First-principles data

cyclo[CCHCHCHCH] adsorbed on Al-terminated γ-TiAl(110) precovered with 15.3 Al per nm², 1.37 nm² cell by optB88-vdW//rev-vdW-DF2 (remark: the same calculation in rev-vdW-DF2 missed its lab check on clean surfaces) -> formation energy w.r.t. CH₄(g) + H₂(g) 5.20 eV, adsorption energy relative to that on the clean surface (positive = destabilized) -0.60 eV
bare (100)-oriented copper surface, surface Cu atom (bonded to 8 Cu, and to Cl and Si of the adsorbate; 0.1 Å above the adsorbate-free surface's top heavy atom; one of 2 alike) beside reacted SiHCl3 (split into Cl2HSi (on Cu) and Cl (on Cu)), coverage 0.99 per nm² by r2SCAN on r2SCAN+rVV10 geometries (remark: other products may be lower) -> Bader charge on Cu in the ground state 0.11 e, Bader charge on core-ionised Cu, counting the hole's positive charge 0.60 e, range of initial-state Cu 2p3/2 core-level shifts among like atoms (max − min) 0.28 eV
Al(N(CH3)2)(iPr-amd) adsorbed on Al-terminated NiAl(100), iPr-amd: N,N'-diisopropylacetamidinate by rev-vdW-DF2 -> shortest Al_ads–Al_surf distance 2.49 Å, shortest C–Al bond length between adsorbate and surface 2.07 Å, shortest N–Al bond length between adsorbate and surface 2.02 Å, d_Al–C of the adsorbed species 2.52 Å, longest carbon-carbon bond length in the adsorbate 1.53 Å, maximum Al–N bond distance in the adsorbate 1.99 Å
rutile cell of 16 TiO₂ formula units in which 1 Ga and 1 P occupy Ti sites, lowest arrangement found, stress-free, space group P1, the ideal rutile cell's axes a ≤ b by DFT (LDA) (remark: not checked against measurements; the rutile cell can't hold a distortion that may lower it; the cell is polar, so this may be a frozen ferroelectric's response; undoped rutile TiO2 comes out much too soft; includes local shifts around the defects) -> ionic polarization P_ion (nominal charges) 15.6 μC/cm²
alpha-alumina (space group R-3c), Y-Zr pair (Y_Al–Zr_Al), charge -1, spin 1, about C1 symmetry, nucleus: Al with 6 O at 1.84 to 2.02 Å, 3.55 Å from the atom with the most spin by DD-PBE0 on HSE06 geometries -> aluminum-27 nuclear quadrupole coupling eQV_zz/h -7.55 MHz, spin density integrated over the atom's Voronoi cell 0.004 electrons
In-Ga-O in the amorphous phase (In:Ga at. ratio 1:2), O atom (bonded to 3 Ga; 3.65 Å from the defect) at interstitial H (charge -1; as a hydroxyl; nearest metals Ga at 2.5 Å, Ga at 2.6 Å, In at 2.7 Å, In at 3.2 Å and Ga at 3.2 Å) by LAK on r2SCAN geometries (remark: such values missed their lab check; a learned potential made the glass; metals trap two of the electrons, and in HSE06 such forms are almost never as stable as charge +1) -> C_Q (e²qQ/h) of ¹⁷O 4.52 MHz
hydroxylated β-Ga2O3(010), with 5.8 terminal OH and 5.8 bridging OH per nm², Zr atom (in C6H18N3Zr; bonded to 3 N, and to 4 O of the surface) of the adsorbed product of the step O-H* + Zr(NMe2)4 → O-Zr(NMe2)3* + HNMe2, coverage 0.73 per nm² by r2SCAN+rVV10 (remark: the product may have lower forms) -> min. Zr-N bond distance 2.07 Å, maximum Zr–N bond length 2.39 Å, smallest r(Zr–O) to a substrate atom 2.17 Å, longest adsorbate–surface Zr–O bond 2.63 Å, Δz above the uppermost heavy atom of the adsorbate-free surface 0.2 Å
loss of one H atom from adsorbed Mo(CH₂CHCHCH₂)₃ to the Mo(110) surface, leaving Mo(CH₂CHCHCH₂)₂(CH₂CHCHCH)* and H*, at a hydrogen precoverage of 11.4 atoms per nm², 1.75 nm² cell by optB88-vdW//rev-vdW-DF2 (remark: the same calculation in rev-vdW-DF2 missed its lab check on clean surfaces' barriers; the barrier may be far too high, as the path may not begin at the reactant's lowest pose; the clean surface was searched harder than the layer) -> change in apparent activation energy relative to the clean surface, both measured from the gas phase 4.25 eV
the reaction HCOOH* → HCOO* + H* on Ru(10-15) precovered with 2.2 tmm per nm², 1.35 nm² cell, tmm: trimethylenemethane by harmonic transition-state theory on rev-vdW-DF2 (remark: this method missed its lab check on clean surfaces' barriers; the layer rearranges into a lower form than its reference; an adsorbed state may be short-lived; the layer has a lower arrangement that the search missed; the barrier may be too high, as the path starts above the reactants' lowest state; counts from the reactant's rearranged layer; the top may be too high, as its layer is in a higher form than the reactant's; the search may have missed a lower arrangement of the layer) -> log10 of the forward rate constant in s⁻¹ at 200 °C 7.9, log10 of the forward rate constant in s⁻¹ at 300 °C 8.9, log10 of the forward rate constant in s⁻¹ at 400 °C 9.7
MgZnO₂, Pmc2₁ phase, with 6.25% of Zn replaced by Sb (1.3 × 10^21 cm^-3), ordered alloy, periodic array of neutral dopants, at the undoped r2SCAN lattice, site symmetry m, no spin-orbit coupling by LAK on r2SCAN geometries (remark: the same calculation in HSE06 missed its lab check; another form is close in energy, and other methods may prefer it) -> calculated energy gap change of the dopant-free host with an equal number of excess electrons in a homogeneous neutralizing background -0.011 eV, optical band gap widening (undoped host, same electron concentration, jellium background) 1.085 eV, Drude effective mass of the pure host with as many conduction electrons on a homogeneous positive background 0.504 m_0, bare free-carrier plasmon energy of the impurity-free host with the same number of added electrons in jellium 1.90 eV
amorphous Ga-Zn oxide (Ga:Zn = 1:1), Zn atom (bonded to 4 O; 3.02 Å from the defect) at an O vacancy (charge 0; the missing O was bonded to 3 Ga; nearest metals Ga at 1.6 Å, Ga at 1.7 Å, Ga at 2.4 Å, Zn at 3.0 Å and Zn at 3.4 Å) by DFT-r2SCAN (remark: such values missed their lab check; a learned potential made the glass) -> zinc-67 quadrupolar coupling C_Q 19.8 MHz, asymmetry parameter η of the electric field gradient tensor 0.32
CH₃NC(CH₃)NCH* dissociation into CH₃CNCH* and CH₃N* on the Co/Si-terminated CoSi₂(110) surface by r2SCAN+rVV10//rev-vdW-DF2 (remark: not checked against measurements) -> reaction energy for separately adsorbed reactants and products -0.44 eV
a-InGaZnO₄ (cooling rate 3 K/ps), O atom (of a hydroxyl; neighbours Zn at 2.10 Å (which has 4 O), In at 2.17 Å (5 O), In at 2.65 Å (6 O); H at 0.974 Å; 0.97 Å from the defect) at interstitial H (charge +1; as a hydroxyl; nearest metals Ga at 2.4 Å, Zn at 2.5 Å, In at 2.6 Å, In at 3.1 Å and Zn at 3.1 Å) by LAK ΔSCF on r2SCAN geometries (remark: a learned potential made the glass; without the cell's charged background, about 0.2 eV higher per unit of positive charge) -> ΔEB(O 1s) with respect to the pristine-film O average 1.67 eV
monoclinic HfO2 (space group P21/c), C on O's site next to Zr on Hf's site, charge +1, spin 1/2, on the O site with 3 Hf at a mean 2.08 Å, about C1 symmetry, nucleus: Hf with 7 O at 2.04 to 2.24 Å, 3.14 Å from the atom with the most spin by DFT-HSE06 -> spin density integrated over the atom's Voronoi cell 0.010 electrons, s-orbital spin population in the atom's PAW sphere 0.001 electrons, p-projected spin magnetization within the atom's PAW sphere 0.001 electrons, d contribution to the site's PAW-sphere spin magnetisation 0.008 electrons
CuAu-ordered GaAlAs2 (space group P-4m2), vanadium (V, which isn't a vacancy) on Ga's site, an ordered alloy by DD-RSH-CAM -> shortest V–As bond length, q = 0 2.48 Å, off-centre displacement of the V atom at charge 0 0.02 Å, shortest V–As bond length, q = -1 2.54 Å, off-centre displacement of the V atom at charge -1 0.15 Å
O dangling bond singly back-bonded to Ge near the interface of GeO₂ on an Ge(111) substrate, 5.3 Å into the amorphous GeO2 from interface 2 by DFT-HSE06 (remark: one site in one model) -> net spin moment of the cell at charge -1 0.00 μ_B, nearest-neighbor distance of the O atom, to Ge, charge state -1 1.741 Å, q_IAO(O), charge state -1 -0.86 e